Formula, Symmetry, Case, Functional, Remark, Result
Si, "Fd-3m, cubic", "substitutional Hf on the Si site at the 90° Shockley partial dislocation, Burgers vector 1/6⟨112⟩, line along ⟨110⟩, glide plane (111), core structure: glide set, with the single-period reconstruction, one defect per 15.4 Å of line", HSE06 on r2SCAN geometries, the same calculation in r2SCAN missed its lab check, "dislocation binding energy of the defect with charge 0, positive if attractive 1.79 eV"
SiC, P63mc, "Ge on Si's site at the C core of the Frank partial of vacancy type, 4H polytype, Burgers vector 1/4[0001], line along ⟨11-20⟩, fault plane (0001), lowest core structure found, one defect per 12.3 Å of line", HSE06 on r2SCAN geometries, "the same calculation in r2SCAN missed its lab check in Si; the clean core has a lower form, which was corrected for; the core shifts or is rebuilt, so it depends on the defects' spacing", "dislocation binding energy of the defect with charge 0, positive if attractive 0.33 eV"
GaAs, F-43m, "Bi on As's site at the perfect screw dislocation, Burgers vector 1/2⟨110⟩, line along ⟨110⟩, core structure: glide set, reconstructed with a double period, one defect per 16.0 Å of line", r2SCAN, this method missed its lab check in Si, "defect–dislocation interaction energy, attraction counted as positive, Fermi energy 0.14 eV above the valence band edge 0.52 eV; defect–dislocation interaction energy, attraction counted as positive, Fermi energy 0.79 eV above the valence band edge 0.52 eV"
InP, "F-43m, cubic", "Bi_P substitutional defect at a 30° Shockley partial with P core, Burgers vector 1/6⟨112⟩, line along ⟨110⟩, glide plane (111), core structure: glide set, with its core atoms paired along the line, one defect per 16.7 Å of line", HSE06 on r2SCAN geometries, the same calculation in r2SCAN missed its lab check in Si, "defect–dislocation interaction energy, attraction counted as positive, Fermi energy 0.55 eV above the valence band edge 0.36 eV; defect–dislocation interaction energy, attraction counted as positive, Fermi energy 1.29 eV above the valence band edge 0.43 eV"
CdTe, F-43m, "Cd vacancy at the Te core of the 30° Shockley partial, Burgers vector 1/6⟨112⟩, line along ⟨110⟩, glide plane (111), lowest core structure found, one defect per 18.5 Å of line", r2SCAN, this method missed its lab check in Si, "defect–dislocation interaction energy, attraction counted as positive, Fermi energy 0.51 eV above the valence band edge 0.92 eV; defect–dislocation interaction energy, attraction counted as positive, Fermi energy 1.12 eV above the valence band edge -0.30 eV"
C, "Fd-3m, cubic", "germanium impurity on a carbon site at a pure-edge Lomer dislocation, Burgers vector 1/2⟨110⟩, line along ⟨110⟩, glide plane (001), core structure: 5/7 ring, one defect per 10.1 Å of line", r2SCAN, this method missed its lab check in Si; the crystal between the cell's cores is strongly sheared, "dislocation binding energy of the defect with charge 0, positive if attractive 5.52 eV"
Ge, "Fd-3m, cubic", "S replacing Ge at a full screw dislocation, Burgers vector 1/2⟨110⟩, line along ⟨110⟩, core structure: glide set, reconstructed with a double period, one defect per 16.1 Å of line", dielectric-dependent r2SCAN hybrid on r2SCAN geometries, "the same calculation in r2SCAN missed its lab check in Si; the clean core has a lower form, which was corrected for; an electronic state is unsure", "E_b to the dislocation, attraction positive, E_F − E_VBM = 48% of E_g, q = 0 at the core and +1 in the bulk 1.57 eV"